formula, space group, case, method, remark, result
LuB3C3, P63/mcm, -, HSE06, -, theoretical band gap 0.00 eV
(110)-oriented Pd2SiSe4 surface, I4/m, slab: large, the study of adsorption in HSE06 (starting from r2SCAN's structures), -, adsorption energy of CO by HSE06 -1.28 eV
RuNi, Pmmn, -, r²SCAN, the magnetic order is undecided, magnetic moment 0.00 μB/atom
cesium tantalate, C2/m, -, HSE06, -, theoretical least direct gap 5.19 eV
Sn8In16Zn7MnSb31I, P1, -, r2SCAN+rVV10, -, density 5.64 g/cm³; energy above competing phases 35 meV/atom; cohesive energy 2.83 eV/atom; states at Fermi level 0.00 per eV per atom
Sn2Cd29Li2Te32, P-4m2, -, r²SCAN, -, magnetic moment 0.00 μB/atom
Sn2CsBr5, I4/mcm, -, r2SCAN+rVV10, -, magnetic moment 0.00 μB/atom
CsLaCdTe3, Cmcm, Na on Cd's site, r²SCAN, -, room-temperature width of the acceptor's emission band 0.44 eV; defect's Huang-Rhys factor 58.8
double perovskite MnCoY2O6, -, -, HSE06, -, theoretical least direct gap 1.89 eV; density 6.02 g/cm³; energy above competing phases 59 meV/atom
(11-20)-oriented B82-AlZr2 surface, P63/mmc, -, r²SCAN, -, work function 4.14 eV
Zr6RuO, P-1, (100) surface, r²SCAN, -, surface energy 1.65 J/m2
Tl2Ge7S8, P21/c, -, vdW-DF3-opt2, -, step in the vacuum level across a free layer 0.00 eV
IrRuSb2Te2, P21, -, r²SCAN, -, bulk modulus 124 GPa
Bi2Se2S, P-3c1, -, HSE06, -, theoretical least direct gap 0.94 eV
alpha′-gallium(III) sulfide, Cc, P substituting for S (P_S), the study of a defect in HSE06 (with r2SCAN's lattice and size correction), -, "defect's donor level by HSE06, below the conduction-band bottom 1.83 eV; defect's acceptor level by HSE06, above the valence-band top 1.96 eV; defect's deepest level by HSE06, from the nearer band edge 1.11 eV"
RhGeTe, P21/c, -, r2SCAN+rVV10, -, formation energy -0.53 eV/atom
Ga2IrNiTh, P4/nmm, -, r²SCAN, -, formation energy -0.74 eV/atom
Sn4B2O11, P-1, -, HSE06, -, theoretical band gap 3.02 eV
MnNdGe, P4/nmm, -, r²SCAN, -, formation energy -0.69 eV/atom
Cs2ZnGeSe4, C2, -, r²SCAN, -, volume 34.8 Å³/atom
Al2CaSe4, P-3m1, -, HSE06, -, theoretical band gap 1.71 eV
Tc4GeAs6Te, Pm, -, LDA, -, formation energy -0.16 eV/atom
(001)-oriented Al4KO2N3 surface, P-4m2, -, band alignment in G0W0 (on r2SCAN's bands), -, ionisation energy by G0W0 at the most stable face 2.45 eV; electron affinity by G0W0 -3.77 eV
Zn3MoN4, Pbca, -, HSE06, -, theoretical least direct gap 3.30 eV; theoretical band gap with spin-orbit coupling 3.09 eV